{"formula": "ordered Cd0.25Zn0.75S", "sg": "P-43m", "xc": "r²SCAN", "shear elastic modulus [GPa]": 29, "modulus of elasticity in tension [GPa]": 77}
{"formula": "NaVF6", "sg": "Fm-3m", "xc": "GGA-PBE", "incompressibility [GPa]": 21}
{"formula": "Dy2CoCrO6", "sg": "P2_1/c", "xc": "HSE", "remark": "from a coarse k-mesh", "average altermagnetic spin splitting (HSE06) [eV]": 0.026}
{"formula": "YCoB4", "sg": "Cmcm", "xc": "r²SCAN", "heat of formation [eV per atom]": -0.53}